First-principles data

BN (space group P63/mmc), started as NiAs type | rev-vdW-DF2 | energy relative to the P63/mmc structure: 1763 meV/atom